Simulation summary

Q: What does PBE give for B2NP (P3m1, no. 156) (under biaxial strain of -0.75% in the (0001) plane)?
A: The volume is 8.7 Å³/atom.

Task: estimate the PBEsol result for α-Sn (under biaxial strain of +1.2% in the (111) plane).
Answer: lattice constant a 6.574 Å, density 5.552 g/cm³, mean distance to the nearest neighbour 2.838 Å, shortest distance from Sn to its first shell of neighbours 2.838 Å, longest distance from Sn to its first shell of neighbours 2.850 Å and strain normal to the (111) plane -0.878 %
As measured, unstrained Sn (diamond cubic, Fd-3m) has a = 6.491 Å (phase stable below 13.2 C). As measured, unstrained Sn (α (gray), Fd-3m) has a density of 5.77 g/cm³ (293 K).